According to RPBE on r²SCAN geometries, In solute in NTi (Fm-3m) (chemical potentials bounded by the elemental phases or spontaneous vacancy formation, competing compounds not considered) (remark: the same calculation in r2SCAN missed its lab check; this route is in doubt) has an equilibrium activation energy Q for diffusion via N vacancies in the Ti-rich limit, measured from its lowest-energy site of 6.05 eV and an equilibrium activation energy Q for diffusion via N vacancies in the N-rich limit, measured from its lowest-energy site of 11.34 eV.